Calculated properties

Within DFT-PBE, the (001) cubic GaS8V4 surface (9.7 Å film) is found to have a ⟨d_NN⟩ of 2.303 Å, a geometric slab thickness excluding atomic radii of 7.679 Å and a shortest interatomic contact of 2.222 Å.
Within DFT-PBEsol, trigonal Cu5Zn (P-3m1) is found to have a density of states N(E) averaged over approximately E_F ± 0.2 eV of 0.298 states/eV per atom.
rhombohedral Ge5Sn3 (R3) was studied in GFN1-xTB (tight binding), where its mean atomic volume equals 23.9 Å^3/atom.
Within HSE06@PBE, Si2CN4 (Aea2) is found to have a calculated lowest direct bandgap of 5.791 eV.
An atomically thin sheet of GaSe was studied in DFT-PBEsol, where its VBM depth below vacuum equals 5.88 eV.
Within DFT-PBE, monoclinic AlInO3 (Cm) is found to have a mean In–neighbor distance (4 nearest neighbors) of 2.125 Å.
Pt2Pd6SiGe7 (Cm) was studied in DFT-PBE, where its density of states N(E) averaged over approximately E_F ± 0.4 eV equals 0.289 states/eV per atom.
Within MACE-MPA-0 (machine-learned potential), NbWCr2N2 (P4mm) is found to have a mean atomic volume of 11.0 Å^3/atom.
the (110) B2 CoGa surface (Pm-3m) (6.1 Å film) was studied in MACE-MPA-0 (machine-learned potential), where its surface energy equals 1.48 J/m².
Within r2SCAN+rVV10, triclinic Al3GaLi4O8 (P1) (remark: doubtful: it includes the strain energy of another functional's geometry) is found to have a ΔH_f of -2.85 eV per atom.
trigonal CoFeMn (P3m1) was studied in SevenNet-0 (machine-learned potential), where its bulk modulus B equals 332 GPa.
the (100) tetragonal PdSi2SrZn surface (I-4m2) (6.4 Å film) was studied in PET-OMat-S (machine-learned potential), where its surface energy equals 0.92 J/m².
A neutral missing carbon atom (v_C) (next to 4 Hf and 2 Ta) in tetragonal C2HfTa (P4/mmm) (32-atom cell) was studied in DFT-r2SCAN, where its average outward displacement of the defect's nearest neighbors equals 0.080 Å and its largest atomic shift in the host crystal equals 0.142 Å.
the (010) orthorhombic AuCuSn2 surface (Pnnm) (3.6 Å film) was studied in DFT (LDA), where its E_vac − E_F equals 4.56 eV.
trigonal AlGaP2 (P3m1) was studied in DFT-PBE, where its mean atomic volume equals 20.9 Å^3/atom.
the (11-20) α-B2Mo surface (P6/mmm) (9.1 Å film) was studied in vdW-DF-cx, where its E_vac − E_F equals 5.46 eV.
A cobalt-for-manganese substitution (Co_Mn) in monoclinic H2MnO2 (C2/m) (1 in 6) was studied in rev-vdW-DF2, where its net spin magnetization integrated over the cell equals 2 μB and its largest single-site spin moment (m_max) equals 4.461 μB.
Within DFT-PBE, the (11-20) surface of wurtzite AlP (P63mc) (11.7 Å film) is found to have a VBM depth below vacuum of 5.77 eV.
A sheet of Ti2N2ClBr (Pmm2) (1 layer) was studied in DFT (LDA), where its energy of cleavage equals 0.17 J/m².
Within RPBE, a neutral Ti vacancy (next to 10 Al and 2 Ti) in Ti4PtAl7 (Pmmm) (24-atom cell, from the pure elements) (remark: doubtful: it includes the strain energy of another functional's geometry) is found to have a defect formation energy of 1.91 eV.
Within MS2, the (11-20) trigonal BGaNSb surface (P3m1) (8.6 Å film) (remark: doubtful: it includes the strain energy of another functional's geometry) is found to have a surface energy of 0.26 J/m².
the (110) alpha-BiLi surface (14.1 Å film) was studied in CHGNet 0.3.0 (machine-learned potential), where its surface energy equals 0.11 J/m².
rhombohedral CrMn3O8 (R-3m) was studied in PBE+D3(BJ), where its a equals 5.760 Å, its lattice constant c equals 13.63 Å, its crystallographic density D_x equals 4.385 g/cm3, its ⟨d_NN⟩ equals 1.914 Å and its average spacing between neighboring layers equals 4.544 Å.
Within DFT-r2SCAN, the (10-10) trigonal Bi2LaLi3 surface (P-3m1) (16.2 Å film) (remark: doubtful: it includes the strain energy of another functional's geometry) is found to have a surface energy of 0.88 J/m².
Ta2NbGe6 (C222) was studied in DFT-PBE (remark: doubtful: it includes the strain energy of another functional's geometry), where its formation energy referenced to the P3212 phases of TaGe2 and NbGe2 equals -0.935 meV atom⁻¹.
Within PBE+D3(BJ), the (010) monoclinic As2BaGa2 surface (P2_1/c) (19.7 Å film) is found to have an EA of 2.61 eV.
the (110) tetragonal CNTi2 surface (P4/mmm) (4.2 Å film) was studied in DFT-PBE, where its density of states N(E) averaged over approximately E_F ± 0.2 eV equals 0.359 states/eV per atom.
Within optB86b-vdW, Cu2Ag4GaSn (Amm2) (remark: doubtful: it includes the strain energy of another functional's geometry) is found to have a ΔH_f of 0.03 eV per atom.
A (11-20)-oriented surface of lithium niobite (LiNbO2) (5.7 Å film) was studied in DFT-r2SCAN, where its EA equals 2.58 eV.
Within DFT-r2SCAN, an aluminum-for-indium substitution (Al_In) in hexagonal CInLaNb (P6_3mc) (12.5% Al) is found to have a density of states N(E) averaged over approximately E_F ± 0.4 eV of 0.577 states/eV per atom.
Within PET-OMat-S (machine-learned potential), the (11-20) surface of ScTlS2 (P63/mmc) (9.3 Å film) is found to have a surface energy of 0.49 J/m².
hexagonal Mo3NbSe8 (P-6m2) was studied in GFN1-xTB (tight binding), where its density of states N(E) averaged over approximately E_F ± 0.4 eV equals 0.263 states/eV per atom.